Computed values

| crystal | system | functional | remark | base-10 logarithm of the forward reaction rate (s⁻¹ per vacant site) for the gaseous reactant at 1 Torr and 100 °C | base-10 logarithm of the forward reaction rate (s⁻¹ per vacant site) for the gaseous reactant at 1 Torr and 200 °C | base-10 logarithm of the forward reaction rate (s⁻¹ per vacant site) for the gaseous reactant at 1 Torr and 300 °C | base-10 logarithm of the forward reaction rate (s⁻¹ per vacant site) for the gaseous reactant at 1 Torr and 400 °C |
|---|---|---|---|---|---|---|---|
| a-InGaZnO4 (6.9 OH/nm²) | reaction O-InMe(dmp)* + H2O → O-In(OH)(dmp)* + CH4 (co-reactant's ligand exchange; following O-H* + InMe2(dmp) → O-InMe(dmp)* + CH4; the grafted In is bonded to two O of the surface; dmp = 3-dimethylaminopropyl), 1.16 nm² cell | transition-state theory on RPBE//r2SCAN+rVV10 | r2SCAN+rVV10 missed its lab check on barriers; one patch of a glass that a learned potential made; the barrier may be largely the molecule's release from another site | -10.4 | -7.7 | -5.9 | -4.7 |